Simulation summary

SG4 gives monoclinic WHfSe4 (space group P2/m, #10) an average DOS within approximately ±0.2 eV of the Fermi level of 0.522 states/eV per atom.
DFT (LDA) gives tetragonal Ga3Pd4MgCa2 (space group P-4m2, #115) (remark: doubtful: it includes the strain energy of another functional's geometry) an enthalpy of formation of -0.73 eV atom⁻¹.
TASK predicts that orthorhombic Ca2SrTeN4 (space group Pmn2_1, #31) (remark: doubtful) has a direction-averaged hole mass mh (harmonic mean) of 2.091 mₑ.
DFT (r2SCAN) gives tetragonal ordered AuMg0.5Zn0.5 (space group P4/mmm, #123) a V/N of 16.5 Å3/atom.
DFT-PBEsol predicts that a two-dimensional (2D) nanosheet of Ge2Bi2Se5 has a direction-averaged hole mass mh (harmonic mean) of 0.744 mₑ.
DFT (LDA) gives orthorhombic RuMoNb6 (space group Pmmm, #47) an average DOS within approximately ±0.2 eV of the Fermi level of 0.688 states/eV per atom.
DFT (LDA) predicts that trigonal Hg2BeSe2Te (space group P3m1, #156) (remark: doubtful: it includes the strain energy of another functional's geometry) has an enthalpy of formation of -0.27 eV atom⁻¹.
HSE06+D3(BJ) predicts that trigonal Ga2Mg2S2Se3 (space group P-3m1, #164) has an electron band mass of 0.17 mₑ.
r2SCAN50 predicts that NOClF4 (space group I4cm) (at 2 GPa) has a theoretical electronic band gap of 7.71 eV.
hybrid DFT (HSE06) gives orthorhombic Rh8MoTa (space group Cmmm, #65) (under biaxial strain of +2% in the (001) plane) a theoretical electronic band gap of 0.00 eV.
In experiments on unstrained Lu2S3 (corundum, R-3c), the band gap is 3.18 eV. HSEsol gives orthorhombic Lu2S3 (space group Pnma, #62) (uniaxial [001] strain of -2%) a theoretical electronic band gap of 1.38 eV.
r2SCAN+D3(BJ)-ATM gives monoclinic C18H8N4S2 (space group C2/m, #12) an enthalpy of formation of 0.08 eV atom⁻¹.
hybrid DFT (HSE06) gives tetragonal AuCuCs2Cl2Br4 (space group I4/mmm, #139) (under uniaxial strain of -3% in the [100] direction, other dimensions fixed) an electron band mass of 0.43 mₑ.
SCAN+rVV10 gives tetragonal Ta4N5 (space group I4/m, #87) (uniaxial [100] strain of -4.5%) an average DOS within approximately ±0.2 eV of the Fermi level of 0.153 states/eV per atom.
PBEsol0 predicts that trigonal CsScTe2O8 (space group P-3m1, #164) has a theoretical electronic band gap of 5.47 eV.
rSCAN gives Al4PAs3 (space group Amm2) an enthalpy of formation of -0.67 eV atom⁻¹.
DFT (LDA) predicts that cubic OsAc2LiSe6 (space group Fm-3m, #225) has a V/N of 22.4 Å3/atom.
rVV10 predicts that monoclinic GeH3F (space group P2_1/c, #14) has a V/N of 12.5 Å3/atom.
DFT-PBEsol gives triclinic C16H30Si2 (space group P-1, #2) (under 2 GPa) a direction-averaged hole mass mh (harmonic mean) of 2.667 mₑ.
DFT-PBEsol predicts that cubic CuFe7 (space group Fm-3m, #225) (remark: doubtful) has an enthalpy of formation of 0.11 eV atom⁻¹.
DFT (r2SCAN) gives cubic LaLiCs2I6 (space group Fm-3m, #225) a theoretical minimum direct band gap of 3.521 eV.
DFT-PBEsol gives tetragonal Pt6MoNb (space group P4/mmm, #123) (under biaxial strain of -0.5% in the (001) plane) an ε⊥ (normal to the (001) plane) of 0.569 %.
SCAN gives tetragonal PtCr2WP (space group P4/mmm, #123) a theoretical electronic band gap of 0.00 eV.
DFT (r2SCAN) predicts that rhombohedral SnCd2Pb2Se5 (space group R-3m, #166) (R-3m chemical order, 25% hetero-pairs) has a V/N of 26.3 Å3/atom.
DFT (LDA) predicts that trigonal Mg5Hg3S7Se (space group P3m1, #156) (under biaxial strain of -1% in the (0001) plane) has a direction-averaged hole mass mh (harmonic mean) of 0.414 mₑ.
DFT (r2SCAN) gives tetragonal Ni2MgSi3 (space group I4/mmm, #139) an enthalpy of formation of -0.30 eV atom⁻¹.
DFT-PBEsol predicts that tetragonal ZnCo2Y3 (space group P4/mmm, #123) (remark: doubtful) has a c11 of 152.4 GPa.
DFT-PBEsol predicts that rhombohedral BiPd6As (space group R-3m, #166) has an average DOS within approximately ±0.2 eV of the Fermi level of 0.604 states/eV per atom.
hybrid DFT (HSE06) predicts that monoclinic ScS2 (space group C2/m, #12) has a bulk modulus B0 of 85 GPa.
hybrid DFT (HSE06) gives trigonal Cu5NiRh4 (space group P3m1, #156) (under biaxial strain of +1% in the (0001) plane) an average DOS within approximately ±0.2 eV of the Fermi level of 0.414 states/eV per atom, a spin polarisation of the electronic states near the Fermi level of -10.09 % and a max. atomic spin moment ms of 1.200 μ_B.
DFT (r2SCAN) gives hexagonal RhBa3C3N3 (space group P6_3/m, #176) (under uniaxial strain of +1.6% in the [11-20] direction, other dimensions fixed) a mean nearest-neighbor separation of 1.767 Å, a shortest Ba nearest-neighbour distance of 2.783 Å and a distance from Ba to its farthest first-shell neighbor of 3.608 Å.
WC gives UMn2 (space group Imma) an average DOS within approximately ±0.2 eV of the Fermi level of 1.586 states/eV per atom.